* a-InGaZnO (In:Ga:Zn = 3:1:1), In atom (bonded to 5 O; 2.54 Å from the defect) at interstitial H (charge -1; as a hydroxyl; nearest metals In at 2.4 Å, In at 2.5 Å, In at 2.9 Å, Ga at 2.9 Å and Ga at 3.3 Å): r²SCAN (remark: such values missed their lab check, which had only other elements; a learned potential made the glass; metals trap two of the electrons, and in HSE06 such forms are almost never as stable as charge +1) C_Q (e²qQ/h) of ¹¹⁵In 405 MHz, quadrupole asymmetry parameter η 0.34
* amorphous In-Ga-Zn oxide (In:Ga:Zn = 10:1:1), In atom (bonded to 4 O at 2.04 to 2.17 Å), defect-free, quenched sample 2: LAK on r2SCAN geometries (remark: such values missed their lab check, which had only other elements; a learned potential made the glass) C_Q (e²qQ/h) of ¹¹⁵In 256 MHz